First-principles data

* ordered Si1.5Ge1.5N4 [#6]: DFT (PBEsol) length of lattice vector a 7.813 Å, cell parameter along the b axis 2.994 Å, c lattice constant 7.844 Å
* LiMoO3 [R-3c]: DFT (PBEsol) density of states within about 0.4 eV of the Fermi energy 0.288 states/eV per atom
* ordered Ge0.5Si0.5C [#156]: DFT (PBEsol) length of lattice vector a 3.147 Å, c lattice constant 5.179 Å
* SrZnPF [#129], (100) facet, 4.0 Å thick film: vdW-DF2 (remark: doubtful: it includes the strain energy of another functional's geometry) γ_surf 0.79 J/m²